DFT results

crystal  symmetry  case  functional  workfunction [eV]
MnP-type nickel germanide  -  (101) slab, no spin  r2SCAN meta-GGA  4.94
RuAl2  Fddd  (001) surface  r2SCAN meta-GGA  4.55